First-principles data

| Crystal | Symmetry | Case | Theory | Remark | Ordinary weak-field Hall coefficient at 295 K (negative if electron-like) (field along a) [×10⁻¹⁰ m³/C] | Ordinary weak-field Hall coefficient at 295 K (negative if electron-like) (field along b) [×10⁻¹⁰ m³/C] | Ordinary weak-field Hall coefficient at 295 K (negative if electron-like) (field along c) [×10⁻¹⁰ m³/C] | Ordinary weak-field Hall coefficient at 295 K (negative if electron-like) (averaged over directions) [×10⁻¹⁰ m³/C] |
|---|---|---|---|---|---|---|---|---|
| CPV₃ | Cmcm | structure optimized with r2SCAN, axes chosen so that b > c > a | r2SCAN + Boltzmann transport with a constant mean free path | this method missed its lab check; so anisotropic that a polycrystal's value can lie far from the mean | -4.23 | -1.22 | -0.674 | -2.04 |